Computed values

crystal, symmetry, method, result
Hf₂NiZn, No. 123, r²SCAN, ⟨ε2^inter⟩ (800–2500 nm) 36
MgNi(TeO₃)₂, No. 15, r²SCAN+U, magnetic moment 0.00 μB/atom
NbAl₁₀, No. 227, r²SCAN, modulus of rigidity (G) 43.3 GPa; tensile modulus 113 GPa; Poisson ratio (ν) 0.30; calculated density 3.10 g/cc; bulk modulus under hydrostatic loading 93.4 GPa; Ranganathan–Ostoja-Starzewski anisotropy index 2.0
Ni₂Rh₆Pd, No. 12, r²SCAN, resistivity–mean free path product along the worst axis 7.76 ×10⁻¹⁶ Ω m²; transport spin polarisation -27 %